tetragonal Cr2CaSrO8 (space group I-4m2), (100) surface plane, 7.4 Å thick film
functional: SG4
remark: doubtful: it includes the strain energy of another functional's geometry
specific surface energy: 0.24 J/m2

monoclinic Sc5GeSe5 (space group C2/m), (100) surface plane, 5.7 Å thick film
functional: PET-OMat-S (machine-learned potential)
specific surface energy: 1.23 J/m2

cubic AlCoRuHf (space group F-43m), (110) surface plane, 4.3 Å thick film
functional: r2SCAN meta-GGA
specific surface energy: 2.32 J/m2

orthorhombic PtNa2Se2 (space group Cmc21), (100) surface plane, 7.4 Å thick film
functional: r2SCAN meta-GGA
specific surface energy: 0.76 J/m2

monoclinic NiPS (space group P21/c), (010) surface plane, 8.2 Å thick film
functional: DFT (PBEsol)
specific surface energy: 0.64 J/m2

tetragonal In2Ni4Sr (space group I4/mcm), (101) surface plane, 11.0 Å thick film
functional: r²SCAN+rVV10
remark: doubtful: it includes the strain energy of another functional's geometry
specific surface energy: 1.38 J/m2

tetragonal RbClF (space group I4/mmm), (100) surface plane, 7.9 Å thick film
functional: MS-PBEl
remark: doubtful: it includes the strain energy of another functional's geometry
specific surface energy: 0.27 J/m2

L12 PtFe3 (space group Pm-3m), (311) surface plane, 6.6 Å thick film
functional: DFT (PBEsol)
specific surface energy: 2.58 J/m2

tetragonal In2IrO6 (space group P42/mnm), (001) surface plane, 9.8 Å thick film
functional: r²SCAN+D3(BJ)
remark: doubtful: it includes the strain energy of another functional's geometry
specific surface energy: 1.85 J/m2

tetragonal TaSiP (space group P4/nmm), (100) surface plane, 8.5 Å thick film
functional: HISS
remark: doubtful: it includes the strain energy of another functional's geometry
specific surface energy: 2.36 J/m2

rhombohedral AuPt2Sr4 (space group R-3m), (0001) surface plane, 8.5 Å thick film
functional: r²SCAN+rVV10
remark: doubtful: it includes the strain energy of another functional's geometry
specific surface energy: 0.55 J/m2

orthorhombic CoFe3Mn (space group Imm2), (110) surface plane, 4.0 Å thick film
functional: DFT (PBEsol)
remark: doubtful
specific surface energy: 2.79 J/m2

orthorhombic ZnCaBaAs2 (space group Cmc21), (110) surface plane, 12.5 Å thick film
functional: TM
remark: doubtful: it includes the strain energy of another functional's geometry
specific surface energy: 1.00 J/m2

orthorhombic TlO4Br (space group Pnma), (001) surface plane, 3.8 Å thick film
functional: DFT-LDA
specific surface energy: 0.25 J/m2

monoclinic Bi2ZnO4 (space group C2/m), (010) surface plane, 3.4 Å thick film
functional: HSE12s+SOC
remark: doubtful: it includes the strain energy of another functional's geometry
specific surface energy: 0.34 J/m2

trigonal RhKTe2 (space group P-3m1), (10-10) surface plane, 10.6 Å thick film
functional: PET-OMAD-S (machine-learned potential)
specific surface energy: 0.45 J/m2

CdHg3S2Te2 (space group R3m), (11-20) surface, 6.6 Å film
functional: HSE06 hybrid DFT
remark: doubtful: it includes the strain energy of another functional's geometry
specific surface energy: 0.15 J/m2

orthorhombic scandium sesquiselenide (space group Fddd), (001) surface plane, 11.4 Å thick film
functional: HSE06 hybrid DFT
specific surface energy: 0.43 J/m2

tetragonal ZnFeTi4 (space group P4/mmm), (110) surface plane, 10.4 Å thick film
functional: DFT (PBEsol)
specific surface energy: 2.17 J/m2

cubic AlCu2Sc (space group Fm-3m), (110) surface plane, 4.3 Å thick film
functional: r2SCAN meta-GGA
specific surface energy: 1.50 J/m2

BaSrPt (space group F-43m), (110) surface, 21.0 Å film
functional: r2SCAN meta-GGA
specific surface energy: 0.48 J/m2

hexagonal Sn2In3PtY3 (space group P-62m), (10-10) surface plane, 19.5 Å thick film
functional: r²SCAN+D3(BJ)-ATM
specific surface energy: 0.81 J/m2

ZrGaSe (space group P4/nmm), (100) surface, 3.7 Å film
functional: r2SCAN meta-GGA
specific surface energy: 0.79 J/m2

hexagonal AlNiHf (space group P-62m), (10-10) surface plane, 17.7 Å thick film
functional: PET-OMat-S (machine-learned potential)
specific surface energy: 2.09 J/m2

tetragonal AuRuTa (space group I4mm), (110) surface plane, 9.3 Å thick film
functional: HSEsol
remark: doubtful: it includes the strain energy of another functional's geometry
specific surface energy: 2.43 J/m2

tetragonal NbK2RbO4 (space group I-42m), (100) surface plane, 8.9 Å thick film
functional: r2SCAN meta-GGA
remark: doubtful: it includes the strain energy of another functional's geometry
specific surface energy: 0.51 J/m2

tetragonal W2SrBaO8 (space group I-4m2), (100) surface plane, 3.9 Å thick film
functional: vdW-DF3-opt1
remark: doubtful: it includes the strain energy of another functional's geometry
specific surface energy: 0.42 J/m2

NiTe (space group R3m), (11-20) surface, 20.7 Å film
functional: HSE06 hybrid DFT
remark: doubtful: it includes the strain energy of another functional's geometry
specific surface energy: 0.35 J/m2

tetragonal CuNiNb6 (space group I4/mmm), (100) surface plane, 9.3 Å thick film
functional: HISS
remark: doubtful: it includes the strain energy of another functional's geometry
specific surface energy: 2.36 J/m2

rhombohedral Ga4HgP4Se (space group R3m), (11-20) surface plane, 5.8 Å thick film
functional: r²SCAN+SOC
remark: doubtful: it includes the strain energy of another functional's geometry
specific surface energy: 0.74 J/m2

tetragonal AgPd5Sc4 (space group P4/mmm), (110) surface plane, 4.7 Å thick film
functional: rev-vdW-DF2
remark: doubtful: it includes the strain energy of another functional's geometry
specific surface energy: 1.35 J/m2

tetragonal Ag8Y (space group I4/mmm), (110) surface plane, 12.4 Å thick film
functional: PET-OMat-S (machine-learned potential)
specific surface energy: 0.74 J/m2